DFT results

orthorhombic BaF2 was studied in DFT (PBE), where its lattice constant a equals 6.791 Å, its lattice constant b equals 4.109 Å, its lattice constant c equals 7.987 Å, its density equals 5.225 g/cm³, its mean distance to the nearest neighbour equals 2.647 Å and its shortest distance between two atoms equals 2.631 Å. In experiments on BaF2 (Pnma), the density is 5.409 g/cm³ (orthorhombic).
A (100)-oriented surface of AgCuAl2 [Imm2] (slab thickness = 4.4 Å) was studied in DFT (PBE), where its calculated band gap equals 0.00 eV.